Computed values

HSE06 predicts that RbTlPdBr4 [Pmmm] has a theoretical least direct gap of 2.20 eV, a theoretical band gap with spin-orbit coupling of 2.12 eV and a theoretical least direct gap with spin-orbit coupling of 2.18 eV.
HSE06 gives Cs4PbO3 [P21] a theoretical least direct gap of 2.90 eV, a theoretical band gap with spin-orbit coupling of 2.89 eV and a theoretical least direct gap with spin-orbit coupling of 2.91 eV.
r2SCAN gives ZrRhCu2 [I-4m2] a wavelength (dip in reflectance) of 400 nm and a reflectance (dip in reflectance) of 49 %.
r²SCAN with spin–orbit coupling gives Na5TaO5 [C2/c] a valence spin splitting of 0.00 meV, a valence spin splitting coefficient α of 0.00 eV Å, a conduction spin splitting of 0.00 meV and a conduction spin splitting coefficient α of 0.00 eV Å.